DFT results

With PET-MAD-S 1.6 (machine-learned potential), we obtain for CaIn4BiSb (space group Cm) (remark: doubtful: it relaxed to a cell whose proportions differ from the given one's by over 8%) a volume of 28.2 Å³ per atom.

With DFT (r2SCAN), we obtain for RbLiZnF6 (space group P312, #149) (ε_[0001] = +0.75%, uniaxial) a calculated band gap of 0.00 eV.

In experiments on TaGe0.5Si1.5 (alloy), the band gap is 0 eV (metallic, no gap). With r²SCAN+D3(BJ)-ATM+SOC, we obtain for Ta2GeSi3 (space group P4/nmm) a calculated band gap of 0.00 eV.

Calculations on TiMnTe4 (space group P-3m1, #164) ([11-20]–[0001] shear strain: +0.75%) with r²SCAN+rVV10 yield a calculated band gap of 0.00 eV.